First-principles data

[scalar-relativistic CCSD(T)] an isolated pair of neutral Ne and Co atoms, lowest electronic state found, head-on collision, by centre-of-mass energy (remark: not checked against measurements): r_min(E = 10 eV) = 1.309 Å, r_min(E = 30 eV) = 1.076 Å, r_min(E = 100 eV) = 0.821 Å, r_min(E = 300 eV) = 0.594 Å, r_min(E = 1000 eV) = 0.4059 Å, r_min(E = 3000 eV) = 0.2613 Å
[scalar-relativistic Hartree-Fock] Cu + Pt system (two neutral atoms in free space), lowest electronic state found, head-on collision, by centre-of-mass energy (remark: not checked against measurements): r_min(E = 300 eV) = 0.877 Å, r_min(E = 1000 eV) = 0.658 Å, r_min(E = 3000 eV) = 0.4849 Å
[scalar-relativistic LDA] an isolated pair of neutral Ca and Ga atoms, lowest electronic state found, head-on collision, by centre-of-mass energy (remark: not checked against measurements): r_min(E = 1 eV) = 2.062 Å, r_min(E = 3 eV) = 1.873 Å, r_min(E = 10 eV) = 1.572 Å, r_min(E = 30 eV) = 1.282 Å, r_min(E = 100 eV) = 0.989 Å, r_min(E = 300 eV) = 0.734 Å
[scalar-relativistic MP2] an isolated pair of neutral I and Bi atoms, lowest electronic state found, head-on collision, by centre-of-mass energy (remark: not checked against measurements; lacks spin-orbit coupling, which matters here): r_min(E = 1 eV) = 2.197 Å, r_min(E = 3 eV) = 2.096 Å, r_min(E = 10 eV) = 1.897 Å, r_min(E = 30 eV) = 1.644 Å, r_min(E = 100 eV) = 1.331 Å